baddeleyite (zirconium dioxide), H–F complex (H_{i}–F_{i}), charge -1, spin 1/2, about C1 symmetry, nucleus: Zr with 7 O at 2.06 to 2.28 Å, 3.34 Å from the atom with the most spin by PBEsol on HSE06 geometries (remark: hardly checked against measurements for such a metal; this charge is never the stable one; much of the isotropic part may be the PAW potential's error; the isotropic part is numerically unsure by about 3 MHz; the orbital term is left out, and may be large; the isotropic part lacks core polarization) => a_iso(⁹¹Zr) 6.93 MHz